| compound | space group | system | functional | remark | result |
|---|---|---|---|---|---|
| TiAl3-type Pd<sub>3</sub>In | #139 | substitutional rhodium impurity at the palladium site (site 2 of 2), 1-in-24 replacement | HISS | - | density of states within about 0.4 eV of the Fermi level 0.318 states/eV per atom |
| FeCo<sub>2</sub>Pt<sub>3</sub>Ni<sub>2</sub> | #99 | substitutional gold impurity at the cobalt site (next to 4 Co and 8 Pt), doped with 25% gold | DFT-PBEsol | - | density of states within about 0.4 eV of the Fermi level 1.290 states/eV per atom; spin polarisation near the Fermi level -46.10 %; net spin moment of the cell 15.23 μB; largest spin moment on one atom 2.760 μB |
| LaYP<sub>2</sub> | #166 | substitutional selenium impurity at the phosphorus site, doped with 12.5% selenium | DFT-PBEsol | - | density of states within about 0.4 eV of the Fermi level 0.167 states/eV per atom |
| YPd<sub>6</sub>Bi | #123 | - | DFT-r2SCAN | - | density of states within about 0.4 eV of the Fermi level 0.413 states/eV per atom |
| Sn6Ge5Si | P3m1 | Ga substituting for Ge (site 2 of 5), 1 in 15 | optB86b-vdW | - | density of states within about 0.4 eV of the Fermi level 0.142 states/eV per atom |
| Co<sub>2</sub>PdAl<sub>3</sub> | #123 | - | DFT (LDA) | - | density of states within about 0.4 eV of the Fermi level 0.442 states/eV per atom |
| ordered Ta<sub>0.25</sub>Nb<sub>0.75</sub>Fe<sub>2</sub> | #160 | substitutional aluminum impurity at the iron site (site 2 of 4), 1-in-32 replacement | DFT-PBEsol | - | density of states within about 0.4 eV of the Fermi level 1.298 states/eV per atom; spin polarisation near the Fermi level -4.93 %; net spin moment of the cell 28.05 μB; largest spin moment on one atom 1.188 μB |
| Zr2PdSb3 | P-4m2 | neutral Pd vacancy, 24-atom cell | DFT-PBEsol | - | density of states within about 0.4 eV of the Fermi level 0.536 states/eV per atom |
| PtSeTe | #12 | - | HSE06+D3(BJ) | - | density of states within about 0.4 eV of the Fermi level 0.244 states/eV per atom |
| D019 Fe<sub>3</sub>Sn | #194 | substitutional magnesium impurity at the tin site, 1-in-6 replacement | DFT-r2SCAN | - | density of states within about 0.4 eV of the Fermi level 0.519 states/eV per atom; spin polarisation near the Fermi level -31.78 %; largest spin moment on one atom 2.790 μB |
| NbIr | #51 | - | OFR2 | - | density of states within about 0.4 eV of the Fermi level 0.861 states/eV per atom |
| ZrTi2Fe3 | P4/mmm | neutral Ti vacancy, 54-atom cell | r2SCAN+rVV10 | doubtful | density of states within about 0.4 eV of the Fermi level 0.335 states/eV per atom |
| Ni<sub>2</sub>CuAl<sub>3</sub> | #11 | neutral copper-on-nickel antisite defect (site 2 of 2), periodic cell with 24 atoms | HISS | - | density of states within about 0.4 eV of the Fermi level 0.196 states/eV per atom |
| Ga<sub>3</sub>BNAs<sub>3</sub> | #1 | neutral hydrogen in an interstitial position, periodic cell with 32 atoms | DFT-PBEsol | - | density of states within about 0.4 eV of the Fermi level 0.116 states/eV per atom |
| MgLaCu<sub>2</sub>Si<sub>2</sub> | #12 | neutral magnesium-on-silicon antisite defect, periodic cell with 24 atoms | DFT-PBEsol | doubtful: it relaxed to a cell whose proportions differ from the given one's by over 8% | density of states within about 0.4 eV of the Fermi level 0.345 states/eV per atom |
| YCuSi | #129 | neutral yttrium vacancy defect, periodic cell with 24 atoms | DFT (LDA) | - | density of states within about 0.4 eV of the Fermi level 0.442 states/eV per atom |
| LaAuGa<sub>2</sub> | #166 | substitutional indium impurity at the gallium site, 1-in-16 replacement | mBEEF | - | density of states within about 0.4 eV of the Fermi level 0.446 states/eV per atom |
| Mo<sub>3</sub>Re<sub>2</sub>S<sub>10</sub> | #8 | - | optB86b-vdW | doubtful: the average over energy may be far from the value at the Fermi level itself, and can even change the other way | density of states within about 0.4 eV of the Fermi level 0.387 states/eV per atom |
| LaI<sub>2</sub> (lanthanum diiodide) | #8 | neutral iodine vacancy defect (site 1 of 2), periodic cell with 36 atoms | HISS | - | density of states within about 0.4 eV of the Fermi level 0.746 states/eV per atom |
| A15 V<sub>3</sub>Ge | #223 | substitutional antimony impurity at the germanium site, 1-in-8 replacement | DFT-r2SCAN | - | density of states within about 0.4 eV of the Fermi level 1.137 states/eV per atom |
| YSc<sub>7</sub> | #225 | substitutional lanthanum impurity at the yttrium site, 1-in-4 replacement | r2SCAN+SOC | - | density of states within about 0.4 eV of the Fermi level 1.732 states/eV per atom |
| Y<sub>3</sub>Zr<sub>3</sub>TaN<sub>8</sub> | #166 | neutral tantalum-on-zirconium antisite defect, periodic cell with 30 atoms | DFT-HSE06 | - | density of states within about 0.4 eV of the Fermi level 0.166 states/eV per atom |
| Pd<sub>3</sub>Ag | #65 | - | r2SCAN+D3(BJ) | - | density of states within about 0.4 eV of the Fermi level 1.001 states/eV per atom |
| BaRhAl<sub>6</sub> | #123 | neutral rhodium vacancy defect, periodic cell with 32 atoms | DFT-HSE06 | - | density of states within about 0.4 eV of the Fermi level 0.294 states/eV per atom |